Computed values

r2SCAN+rVV10 gives hafnium(IV) sulfide (HfS2) in P63/mmc, hexagonal a calculated excess of a free layer's least direct gap over its band gap of 0.29 eV, a depth of a free layer's highest filled level below the vacuum's of 7.22 eV, a step in the vacuum level across a free layer of 0.00 eV, a calculated excess of a free layer's band gap over the crystal's of 0.96 eV and a net moment of a free layer of 0 μB per nm².
r2SCAN+rVV10 gives alpha-anhydrous magnesium chloride a calculated excess of a free layer's least direct gap over its band gap of 0.00 eV, a depth of a free layer's highest filled level below the vacuum's of 8.64 eV, a step in the vacuum level across a free layer of 0.00 eV, a calculated excess of a free layer's band gap over the crystal's of 0.67 eV and a net moment of a free layer of 0 μB per nm².
r2SCAN+D4 predicts that platinum disulphide (PtS2) in P21/c, monoclinic has a calculated excess of a free layer's least direct gap over its band gap of 0.01 eV, a depth of a free layer's highest filled level below the vacuum's of 5.87 eV, a step in the vacuum level across a free layer of 0.00 eV, a calculated excess of a free layer's band gap over the crystal's of 0.53 eV and a net moment of a free layer of 0 μB per nm².
r2SCAN+D4 predicts that Hf2N2IBr in P21/m, monoclinic has a calculated excess of a free layer's least direct gap over its band gap of 0.73 eV, a depth of a free layer's highest filled level below the vacuum's of 5.80 eV, a step in the vacuum level across a free layer of 0.00 eV, a calculated excess of a free layer's band gap over the crystal's of 0.04 eV and a net moment of a free layer of 0 μB per nm².
r2SCAN+rVV10 gives magnesium chloride bromide (MgBrCl) in P-3m1, trigonal a calculated excess of a free layer's least direct gap over its band gap of 0.00 eV, a depth of a free layer's highest filled level below the vacuum's of 7.63 eV, a step in the vacuum level across a free layer of 0.11 eV, a calculated excess of a free layer's band gap over the crystal's of 0.42 eV and a net moment of a free layer of 0 μB per nm².